DFT results

Crystal; System; Functional; Remark; Transition level above valence band of monolayer WS2 (0/-1) [eV]
an S vacancy near the interface of amorphous HfO2 on monolayer WS2; 1.5 Å into the monolayer WS2 from interface 1, at a site bonded to 3 W; r2SCAN+rVV10; "one site in one model; the same calculation in HSE06 missed its lab check"; 1.34